ZrTiPd2Si2 (R3m), +0.8% biaxial strain in the (11-20) plane by DFT-r2SCAN -> hole mass (harmonic mean over directions) 0.695 m_e, median energy of the optical transitions 2.823 eV, energy relative to the unstrained cell 1.763 meV/atom, mean in-plane stress, positive in tension 2.065 GPa
Pb<sub>2</sub>Mg<sub>2</sub>SSe<sub>3</sub> (#99), P = 4.5 GPa by DFT-r2SCAN -> hole mass (harmonic mean over directions) 0.330 m_e
CBr<sub>2</sub>Se<sub>4</sub> (#33), uniaxially strained by +0.75% along [010] by r²SCAN+D3(BJ) (remark: doubtful: it relaxed to a cell whose proportions differ from the given one's by over 8%) -> hole mass (harmonic mean over directions) 2.876 m_e, energy relative to the unstrained cell 0.061 meV/atom, uniaxial stress, positive in tension 0.095 GPa
ZrGeO<sub>4</sub> (zirconium germanate) (#141) by DFT-PBEsol -> hole mass (harmonic mean over directions) 2.347 m_e, shear modulus (Hill average) 84.72 GPa, Young's modulus (Hill average) 223.4 GPa, elastic constant C11 356.2 GPa, elastic constant C12 79.51 GPa
C<sub>4</sub>H<sub>5</sub>N<sub>3</sub>O<sub>5</sub> (#2) by DFT (LDA) (remark: doubtful) -> hole mass (harmonic mean over directions) 3.569 m_e
BaMg<sub>2</sub>Si<sub>2</sub>O<sub>7</sub> (#15), uniaxially strained by +1% along [100] by DFT-PBEsol -> hole mass (harmonic mean over directions) 6.065 m_e, energy relative to the unstrained cell 0.268 meV/atom, uniaxial stress, positive in tension 0.644 GPa
BeCd<sub>3</sub>TeS<sub>3</sub> (#38) by SCAN -> hole mass (harmonic mean over directions) 0.323 m_e, median energy of the optical transitions 5.810 eV
Cs<sub>2</sub>PdTe<sub>2</sub> (#71) by DFT-PBEsol -> hole mass (harmonic mean over directions) 0.627 m_e
cubic sodium niobate, P = 4 GPa by WC (remark: doubtful) -> hole mass (harmonic mean over directions) 1.575 m_e
CaAu2SiSe4 (I222) by BLYP -> hole mass (harmonic mean over directions) 0.698 m_e
SrMgYTaO6 (F-43m) by DFT-PBEsol -> hole mass (harmonic mean over directions) 1.119 m_e
C<sub>6</sub>H<sub>12</sub>N<sub>4</sub>O<sub>8</sub>Ge (#2) by DFT-PBEsol (remark: doubtful) -> hole mass (harmonic mean over directions) 5.447 m_e
KMgCuSe<sub>2</sub> (#13) by DFT-PBEsol (remark: doubtful) -> hole mass (harmonic mean over directions) 1.126 m_e
trigonal selenium (#152), +3% [11-20]/[0001] shear strain by SCAN+rVV10 (remark: doubtful: it relaxed to a cell whose proportions differ from the given one's by over 8%) -> hole mass (harmonic mean over directions) 0.339 m_e, median energy of the optical transitions 3.406 eV, energy relative to the unstrained cell 1.737 meV/atom, shear stress 0.674 GPa [experimental value: unstrained Se (trigonal, P3121): hole mass 1.4 m_e (density-of-states)]
C2Cl4N3P (Cmcm), at 0.5 GPa by DFT (LDA) -> hole mass (harmonic mean over directions) 1.242 m_e
NaBaAgGeS<sub>4</sub> (#82) by SCAN+rVV10 -> hole mass (harmonic mean over directions) 1.164 m_e
Al<sub>2</sub>CuAgO<sub>4</sub> (#187) by DFT-r2SCAN (remark: doubtful) -> hole mass (harmonic mean over directions) 6.455 m_e
BaIn<sub>2</sub>B<sub>2</sub>O<sub>7</sub> (#63), in the unit cell of BaGa<sub>2</sub>B<sub>2</sub>O<sub>7</sub> by DFT-r2SCAN (remark: doubtful) -> hole mass (harmonic mean over directions) 2.869 m_e
CaCd2S3 (C2/m) by DFT-r2SCAN -> hole mass (harmonic mean over directions) 0.521 m_e, shear modulus (Hill average) 34.90 GPa, Young's modulus (Hill average) 90.43 GPa, Poisson's ratio (Hill average) 0.295, longitudinal speed of sound in a polycrystal 5.052 km/s
ZrSn<sub>2</sub>S<sub>4</sub>Se<sub>2</sub> (#8), uniaxially strained by +2.4% along [010] by HSE06+D3 (remark: doubtful) -> hole mass (harmonic mean over directions) 0.460 m_e
Na<sub>2</sub>BeGeP<sub>2</sub> (#156) by SCAN -> hole mass (harmonic mean over directions) 0.715 m_e
Pb<sub>2</sub>Lu<sub>2</sub>O<sub>5</sub> (#123), in the unit cell of Ba<sub>2</sub>Lu<sub>2</sub>O<sub>5</sub> by DFT-PBEsol -> hole mass (harmonic mean over directions) 0.567 m_e, elastic constant C11 86.49 GPa, elastic constant C12 164.0 GPa, elastic constant C13 55.72 GPa, elastic constant C33 114.9 GPa
rock-salt SrS (Fm-3m) by SCAN -> hole mass (harmonic mean over directions) 0.570 m_e
As<sub>2</sub>S<sub>3</sub> (arsenic trisulfide) (#62) by rev-vdW-DF2 -> hole mass (harmonic mean over directions) 0.814 m_e